HfNI2(ads) on HfN(100) with Hf/N termination
functional: rev-vdW-DF2
remark: the program warned about an electronic state
closest Hf(ads)–N(surf) contact: 2.15 angstrom
shortest bond between an Hf atom of the adsorbate and an Hf atom of the surface: 3.00 angstrom
closest I(ads)–Hf(surf) contact: 3.06 angstrom
closest N(ads)–Hf(surf) contact: 2.01 angstrom
intramolecular Hf–I bond length of the adsorbed species: 2.85 angstrom
intramolecular Hf–N bond length of the adsorbed species: 1.86 angstrom

amorphous InGaZnO4 (cooled at 3 K/ps), O atom (bonded to 1 In and 3 Zn at 1.92 to 2.36 Å), defect-free, quenched sample 1
functional: LAK on r2SCAN geometries
remark: such values missed their lab check; a learned potential made the glass
nuclear quadrupole coupling constant C_Q of ¹⁷O: -2.27 MHz

an antiparallel bilayer of SnSe2 in AbC AcB stacking, under a vertical pressure of 4 GPa, sites lettered from the bottom, anions in capitals
functional: rev-vdW-DF2 with spin-orbit coupling
remark: not checked against measurements
interlayer electrostatic potential difference (top minus bottom, averaged over each layer's atoms): 63.7 mV

gas-phase reaction GeCl4(NH3) → GeCl4 + NH3
functional: ωB97M-V//PBE0-D3(BJ)
remark: not checked against measurements
reaction enthalpy for bond cleavage at 298 K: 15.3 kJ/mol
free energy change ΔG for the reaction at 298 K, 1 bar: -26 kJ/mol
free energy change ΔG for the reaction at 500 K, 1 bar: -54 kJ/mol
free energy change ΔG for the reaction at 700 K, 1 bar: -81 kJ/mol

unsupported 6-cation-layer slab model of the brookite TiO2 (100) surface, Miller indices referred to a 9.2 × 5.4 × 5.1 Å cell, 4 H2O adsorbed per 28 Å² surface cell on each side
functional: r2SCAN+rVV10
remark: not checked against measurements
deviation of the cation interplanar spacing d_1,2 from its bulk value (planes indexed from the surface, averaged over the two film surfaces): -1.6 %
deviation of the cation interplanar spacing d_2,3 from its bulk value (planes indexed from the surface, averaged over the two film surfaces): -0.2 %
deviation of the cation interplanar spacing d_3,4 from its bulk value (planes indexed from the surface, averaged over the two film surfaces): -0.5 %

Si(100)-2×1 with the dangling bond of every dimer atom saturated by one F, etch step (*O)(*Si)(*SiF)SiF + HF(g) → (*Si)(*SiF)SiF2···*OH (HF adding across the Si-O back bond; O inserted in one of its back bonds), 1.18 nm² surface cell
functional: HSE06-D3(BJ)//r2SCAN+rVV10
remark: its k-points omit Γ, so the gap may be too wide
theoretical gap between the highest occupied and lowest unoccupied levels of the thin slab before reaction, including surface states: 2.10 eV
vacuum-referenced highest occupied eigenvalue of the slab prior to the step: -7.22 eV
energy of the lowest unoccupied state of the initial slab, referenced to vacuum: -5.11 eV
theoretical thin-slab energy gap at the reaction saddle point, taking surface states into account: 2.08 eV
theoretical thin-slab band gap including surface states with the products adsorbed: 1.97 eV

amorphous oxide of Ga and Zn in the atomic ratio 1:5, O atom (neighbours Zn at 1.90 Å (which has 4 O), Zn at 1.94 Å (5 O), Zn at 1.97 Å (4 O); 2.48 Å from the defect) at interstitial H (charge 0; as H on metal; nearest metals Zn at 1.7 Å, Zn at 1.8 Å, Zn at 2.4 Å, Zn at 2.7 Å and Zn at 3.4 Å)
functional: LAK on r2SCAN geometries
remark: a learned potential made the glass; the structure isn't a minimum in HSE06; this form is never the stable one in HSE06
spin-up minus spin-down s-electron count in the atomic PAW sphere: 0.004 electrons
n_p↑ − n_p↓ within the atomic PAW sphere: 0.150 electrons

amorphous In-Ga-Zn oxide (In:Ga:Zn = 3:1:1), In atom (bonded to 6 O; 3.71 Å from the defect) at an O vacancy (charge 0; the missing O was bonded to 2 In and 1 Ga; nearest metals Ga at 1.6 Å, In at 1.9 Å, In at 2.6 Å, In at 3.5 Å and In at 3.7 Å)
functional: DFT-r2SCAN
remark: such values missed their lab check, which had only other elements; a learned potential made the glass; it may ionize in a larger cell
nuclear quadrupole interaction constant C_Q(¹¹⁵In): -242 MHz
EFG asymmetry parameter η: 0.25

GaN (gallium nitride), defect pair of cadmium at the gallium position and silicon at the gallium position, total spin moment of 1 μB in the +1 charge state and 0 μB in the 0 charge state
functional: HSE06 + one-dimensional multiphonon theory
remark: such values missed their lab check badly, and real capture can be far faster
direct NMP hole capture cross section, 300 K, charge state 0: 1.8e-16 cm²
direct NMP hole capture cross section, 150 K, charge state 0: 2.2e-16 cm²
direct NMP hole capture cross section, 450 K, charge state 0: 1.7e-16 cm²
hole capture coefficient C_p at 300 K by direct multiphonon capture, initial charge state 0: 1.8e-09 cm³/s
E_a(σ_p) near 300 K, q = 0 before capture: 0.00 eV

amorphous SiO2 with 4.1 OH per nm², reaction O-H* + Hf(MeCp)2Me(OMe) → O-Hf(MeCp)2(OMe)* + CH4 (Hf(MeCp)2Me(OMe) = methoxo(methyl)bis(methylcyclopentadienyl)hafnium) at a full inhibitor layer of (dimethylamino)trimethylsilane (bound by SiMe3(NMe2) + H* → SiC3H9* + C2H7N; 2.8 per nm²), less one molecule per cell,, 1.45 nm² cell, gas at 10 Pa
functional: transition-state theory on HSE06-D3(BJ)//r2SCAN+rVV10
remark: not checked against measurements; one patch of a glass that a learned potential made; the slab has a lower form; with estimated vibrations
log10 of the rate constant from the adsorbed state in s⁻¹ at 250 °C: -2.3

elementary step CH3NH2* + * → CH3* + NH2* on Al-terminated Al3Ta(110)
functional: rev-vdW-DF2
remark: not checked against measurements
energy of reaction with all species adsorbed separately: -0.82 eV

clean RuAl(110) slab, surface Ru atom (bonded to 6 Al and 4 Ru, and to F of the adsorbate; level with the adsorbate-free surface's top heavy atom) beside intact adsorbed WF6, 1.00 nm⁻² coverage
functional: RPBE ΔSCF on r2SCAN+rVV10 geometries
remark: its lab check passed, but had no case like this; partly dissociated, with a bond stretched by over 18%; at best metastable, as a reacted form is lower
Ru 3d5/2 binding energy shift relative to the substrate peak: -0.04 eV

beta-silicon nitride (P6_3/m), defect pair of titanium at the silicon position and a missing nitrogen atom, charge -2, spin 1/2, on the N site with 3 Si at a mean 1.74 Å, about Cs symmetry, nucleus: N with 2 Si at 1.67 to 1.68 Å and 1 Ti at 2.00 Å, 2.0 Å from the atom with the most spin
functional: DD-PBE0 on HSE06 geometries
isotropic part of the nitrogen-14 hyperfine tensor: -5.54 MHz
b(¹⁴N) in A∥ = a + 2b: 0.65 MHz
C_Q(¹⁴N): 1.37 MHz
Voronoi spin population of the atom: 0.016 electrons

Cp(ads) → cyclo[CCHCHCHCH](ads) + H(ads) on the Ni(111) surface
functional: rev-vdW-DF2
remark: not checked against measurements
energy of reaction with all species adsorbed separately: 0.67 eV

NiAl (Pm-3m), P migration by the interstitial mechanism, at the highest saddle for diffusion in three dimensions, P next to 6 Ni and 3 Al, host Al displaced off the lattice sites
functional: DFT-r2SCAN
remark: rough, from a coarse k-mesh
relaxation volume: 22.5 Å³

CH/CoSi2(111) (Si-terminated, Si precoverage 16.1 nm⁻²), surface cell area 1.12 nm²
functional: r2SCAN+rVV10//rev-vdW-DF2
remark: the same calculation in rev-vdW-DF2 missed its lab check on clean surfaces
formation energy relative to CH4(g) and H2(g): 2.45 eV
adsorption energy relative to that on the clean surface (positive = destabilized): 0.55 eV